DFT results

Formula & Case & Theory & Remark & G(top) − G(bottom) at 25 °C for the two points that set the ωB97M-V barrier [kJ/mol] \\
\hline
Ga–N bond cleavage in GaCl2(H2O)-NH2 (a cluster model of GaN) by HF in aqueous solution & 1 M etchant, 3 more waters treated explicitly, bond from the metal to the incoming group forms first & B3LYP-D4/C-PCM & this method missed its lab check; the metal has fewer neighbors than in many solids, so may react far more easily than its film; the metal may hold too few waters; ωB97M-V's barriers on metals are below measured ones & 46.6 \\